DFT-r2SCAN predicts that a neutral Al-on-Pd antisite in Ti2Pd2Au2InAl in P-4m2, no. 115 (simulation box of 32 atoms) has a mean outward displacement of first-shell atoms from the defect site of -0.001 angstrom and a largest atomic shift in the host crystal of 0.142 angstrom. DFT-HSE06 predicts that a neutral Au-on-Mg antisite in MgAu2O4 in C2/c, no. 15 (simulation box of 28 atoms) has a mean outward displacement of first-shell atoms from the defect site of 0.062 angstrom and a largest atomic shift in the host crystal of 0.334 angstrom. DFT-r2SCAN gives a neutral Y vacancy in Mg2Y2Cu in C2/c (30-atom cell) a mean outward displacement of first-shell atoms from the defect site of -0.037 angstrom and a largest atomic shift in the host crystal of 0.356 angstrom. DFT-r2SCAN predicts that a neutral Ag monovacancy in Ag2CdGeS4 in I-42m, no. 121 (simulation box of 32 atoms) has a mean outward displacement of first-shell atoms from the defect site of -0.151 angstrom and a largest atomic shift in the host crystal of 0.170 angstrom. DFT-r2SCAN gives a neutral Se-on-Te antisite (site 1 of 3) in Cd8SSe2Te5 in Pmm2 (32-atom cell) a mean outward displacement of first-shell atoms from the defect site of -0.133 angstrom and a largest atomic shift in the host crystal of 0.159 angstrom. DFT-r2SCAN gives a neutral Y monovacancy in YPt2Pd in P4/mmm, no. 123 (simulation box of 32 atoms) a mean outward displacement of first-shell atoms from the defect site of -0.089 angstrom and a largest atomic shift in the host crystal of 0.104 angstrom. DFT-r2SCAN predicts that a neutral O monovacancy (4-fold site) in tetragonal SrNbO3 (simulation box of 40 atoms) has a mean outward displacement of first-shell atoms from the defect site of -0.056 angstrom and a largest atomic shift in the host crystal of 0.149 angstrom. DFT-r2SCAN predicts that a neutral Cd monovacancy (site 2 of 4) in Cd4ZnS4Te in Cm, no. 8 (simulation box of 30 atoms) has a mean outward displacement of first-shell atoms from the defect site of -0.339 angstrom and a largest atomic shift in the host crystal of 0.392 angstrom. DFT-r2SCAN gives a neutral Ca monovacancy in SrCaAg2 in Pmma, no. 51 (simulation box of 32 atoms) a mean outward displacement of first-shell atoms from the defect site of 0.068 angstrom and a largest atomic shift in the host crystal of 0.219 angstrom. DFT-r2SCAN predicts that a neutral Ti monovacancy (8-fold site) in Ti3TaRu2 in P4/mmm, no. 123 (simulation box of 24 atoms) has a mean outward displacement of first-shell atoms from the defect site of 0.008 angstrom and a largest atomic shift in the host crystal of 0.147 angstrom. DFT-PBEsol gives a neutral Zn monovacancy (site 1 of 2) in MgHg3Zn2Te6 in P3m1, no. 156 (simulation box of 36 atoms) a mean outward displacement of first-shell atoms from the defect site of -0.085 angstrom and a largest atomic shift in the host crystal of 0.226 angstrom. DFT-r2SCAN gives a neutral P monovacancy (site 1 of 3) in TaNb7As3P5 in C2, no. 5 (simulation box of 32 atoms) a mean outward displacement of first-shell atoms from the defect site of 0.037 angstrom and a largest atomic shift in the host crystal of 0.093 angstrom. DFT-r2SCAN gives a neutral As-on-In antisite in InGa2AlAs4 in Pmm2, no. 25 (simulation box of 32 atoms) a mean outward displacement of first-shell atoms from the defect site of -0.001 angstrom and a largest atomic shift in the host crystal of 0.038 angstrom. DFT-r2SCAN gives a neutral Ca monovacancy in Ca2Pt4Ga3Al in P-4m2, no. 115 (simulation box of 30 atoms) a mean outward displacement of first-shell atoms from the defect site of -0.015 angstrom and a largest atomic shift in the host crystal of 0.099 angstrom. DFT-r2SCAN predicts that a neutral Co monovacancy in Sc2Co2Si in P-1, no. 2 (simulation box of 30 atoms) has a mean outward displacement of first-shell atoms from the defect site of 0.058 angstrom and a largest atomic shift in the host crystal of 0.103 angstrom. DFT-r2SCAN predicts that a neutral Cl vacancy (site 1 of 2) in Na3LuCl6 in R3 (30-atom cell) has a mean outward displacement of first-shell atoms from the defect site of -0.060 angstrom and a largest atomic shift in the host crystal of 0.206 angstrom. r2SCAN+D3(BJ) gives a neutral Sn-on-Pt antisite in Sn3Pt2S10 in P-3m1 (45-atom cell) a mean outward displacement of first-shell atoms from the defect site of 0.160 angstrom and a largest atomic shift in the host crystal of 0.199 angstrom. DFT-r2SCAN predicts that a neutral Al monovacancy (site 5 of 8) in Al8PAs5Sb2 in Cm, no. 8 (simulation box of 32 atoms) has a mean outward displacement of first-shell atoms from the defect site of -0.165 angstrom and a largest atomic shift in the host crystal of 0.312 angstrom. DFT-r2SCAN gives a neutral N monovacancy (site 1 of 4) in Al3N2P in Cm, no. 8 (simulation box of 36 atoms) a mean outward displacement of first-shell atoms from the defect site of 0.029 angstrom and a largest atomic shift in the host crystal of 0.391 angstrom. DFT-r2SCAN gives a neutral Si vacancy in CaNbSi2O7 in C2 (33-atom cell) a mean outward displacement of first-shell atoms from the defect site of 0.324 angstrom and a largest atomic shift in the host crystal of 0.638 angstrom. DFT-r2SCAN predicts that a neutral H monovacancy in Fr2PtH4 in I4/mmm, no. 139 (simulation box of 28 atoms) has a mean outward displacement of first-shell atoms from the defect site of 0.039 angstrom and a largest atomic shift in the host crystal of 0.039 angstrom. DFT-r2SCAN gives a neutral N vacancy in Hf4ZrTiN6 in P3 (36-atom cell) a mean outward displacement of first-shell atoms from the defect site of 0.029 angstrom and a largest atomic shift in the host crystal of 0.078 angstrom. DFT-r2SCAN predicts that a neutral N monovacancy in Ta5MoN6 in P-6, no. 174 (simulation box of 36 atoms) has a mean outward displacement of first-shell atoms from the defect site of -0.042 angstrom and a largest atomic shift in the host crystal of 0.170 angstrom. DFT-PBEsol predicts that a neutral N monovacancy (site 2 of 4) in Mg2SnGeN4 in Pc, no. 7 (simulation box of 32 atoms) has a mean outward displacement of first-shell atoms from the defect site of 0.008 angstrom and a largest atomic shift in the host crystal of 0.177 angstrom.